{"compound": "bixbyite indium(III) oxide", "system": "molybdenum–aluminum defect pair (Mo_In–Al_In), charge +2, spin 1/2, on the In site with 6 O at a mean 2.18 Å and the In site with 6 O at a mean 2.19 Å, about C1 symmetry, nucleus: In with 6 O at 2.12 to 2.38 Å, 3.35 Å from the atom with the most spin", "method": "DD-PBE0 on HSE06 geometries", "remark": "rough, as it's sensitive to the k-mesh; the isotropic part lacks core polarization", "isotropic part of the ¹¹⁵In hyperfine interaction [MHz]": 36.6, "¹¹⁵In anisotropic HF coupling A_aniso (A∥ = A_iso + 2A_aniso) [MHz]": 0.51}
{"compound": "diffusion of the interstitial N along the coincidence interface of Al3Sc(111) with Ta-terminated WC-type TaN(0001)", "system": "matched at 1:4 surface cells, rotated by 0°, TaN strained by -1.6% and -1.6%", "method": "DFT-PBEsol", "remark": "the same calculation in r2SCAN missed its lab check; an idealized interface", "migration energy along [10-1] [eV]": 1.55, "migration energy along [-12-1] [eV]": 1.55, "lowest activation energy for migration along the boundary minus that in the bulk [eV]": 0.45, "migration barrier in the easiest direction minus the bulk's, plus the segregation energy [eV]": -0.07}
{"compound": "CH3OH adsorbed on a (110) molybdenum surface already carrying 2.3 acetylacetonate groups per square nanometer", "system": "1.75 nm² cell, acac: acetylacetonate", "method": "RPBE//rev-vdW-DF2", "remark": "the same calculation in rev-vdW-DF2 missed its lab check on clean surfaces; the layer has a lower arrangement that the search missed", "chemisorption or physisorption energy (negative if bound) [eV]": 0.08}
{"compound": "cubic gallium(III) arsenide", "system": "interstitial chromium, lowest-energy structure on the migration pathway", "method": "DFT-HSE06", "remark": "the same calculation in r2SCAN missed its lab check", "principal value of the isotropic elastic dipole tensor, P, for q = +1 and E_F = E_VBM (positive = expansive) [eV]": 6.3}